HSE06 + SOC gives electrons in technetium trioxide fluoride (TcO3F) [#14] a S (900 K, doping 1e+18 cm⁻³) of -815 uV/K, a S (900 K, doping 1e+19 cm⁻³) of -617 uV/K, a S (900 K, doping 1e+20 cm⁻³) of -418 uV/K and a S (900 K, doping 1e+21 cm⁻³) of -220 uV/K.

HSE06 + SOC predicts that electrons in kesterite CZGeSe has a S (900 K, doping 1e+18 cm⁻³) of -483 uV/K, a S (900 K, doping 1e+19 cm⁻³) of -303 uV/K and a S (900 K, doping 1e+20 cm⁻³) of -167 uV/K.